DFT results

1. U5Na7Si4O24 [P-1]: HSE06 max. abs. magnetic moment per U atom (within atomic spheres) 0.89 μB